Calculated properties

We ran HSE on triclinic Ag₂Zn₂AlGaSe₆ in P1 (-4.5% uniaxial strain along [010]) and found that its electron effective mass is 0.14 m_e.
When NiAs-type titanium monoantimonide is calculated with r²SCAN (remark: doubtful), the mean Fermi velocity is 2.001 10⁵ m/s.